OFR2 predicts that Ta2NbSi (Ama2) (+1% biaxial strain in the (010) plane) has a density of states within about 0.2 eV of the Fermi level of 1.069 states/eV per atom, an energy relative to the unstrained cell of 2.634 meV/atom and a mean in-plane stress, positive in tension of 2.896 GPa.
DFT (r2SCAN) predicts that Bi3GaP4 (Pm) (on the lattice of In3GaP4) has a density of states within about 0.2 eV of the Fermi level of 0.316 states/eV per atom.
TASK predicts that CuHf2As4 (No. 115) has a density of states within about 0.2 eV of the Fermi level of 0.144 states/eV per atom.
hybrid DFT (HSE06) predicts that Pt3ZnY2 (No. 166) has a density of states within about 0.2 eV of the Fermi level of 0.375 states/eV per atom, a shear modulus (Hill average) of 56.22 GPa, a Young's modulus (Hill average) of 149.3 GPa, an elastic constant C11 of 268.0 GPa, an elastic constant C12 of 75.94 GPa and an elastic constant C13 of 89.28 GPa.
MS-PBEl predicts that MgZr3 (Pmmn) has a density of states within about 0.2 eV of the Fermi level of 0.938 states/eV per atom.
HSE12+SOC predicts that Pt2TaSSe5 (No. 156) (+1.6% (0001) biaxial strain) has a density of states within about 0.2 eV of the Fermi level of 0.201 states/eV per atom.
WC gives PtAu (No. 187) a density of states within about 0.2 eV of the Fermi level of 1.337 states/eV per atom and a mean Fermi velocity of 2.938 10⁵ m/s.
DFT (PBEsol) predicts that AuNiTi2 (No. 99) (+2.4% (100) biaxial strain) has a density of states within about 0.2 eV of the Fermi level of 0.770 states/eV per atom, a mean Fermi velocity of 2.872 10⁵ m/s, an energy relative to the unstrained cell of 9.236 meV/atom and a mean in-plane stress, positive in tension of 4.114 GPa.